At the r2SCAN+rVV10 level, GaN in the NaCl (B1) structure containing 4.17% erbium on the metal sites (unstressed, disorder represented by a single Ga₄₆Er₂N₄₈ quasirandom cell) shows an ECN(Ga) of 5.9, an average bond distance of Ga to its bonded neighbors of 2.112 angstrom, an ECN(Er) of 6.0, an average bond distance of Er to its bonded neighbors of 2.266 angstrom, an ECN(N) of 5.9 and an average bond distance of N to its bonded neighbors of 2.116 angstrom.